Compound  Space group  System  Method  Remark  net magnetic moment μ [μ_B/atom]
Al₂Mn (010) surface  Fddd  3.9 Å thick layer  GGA-PBEsol  -  0.9
NiIrO₄ (001) surface  P2/c  10.0 Å thick layer  GGA-PBEsol  -  0.0
Al₅CoIr₄  P4/mmm  -  GGA-PBEsol  -  0.0
Cd₂Pr  P6/mmm  -  r2SCAN meta-GGA  doubtful: it relaxed to a cell whose proportions differ from the given one's by over 8%  0.9
CoCu3Al5  I-4m2  (100) surface, 4.0 Å film  HSE06 hybrid DFT  -  0.1
V₃Se₄  C2/m  -  DFT-LDA  -  0.3
NiCo₂W (100) surface  I4̄m2  7.1 Å thick layer  HSE06 hybrid DFT  -  0.8
MnAgCuSiS₄  I4̄  -  r2SCAN meta-GGA  -  0.6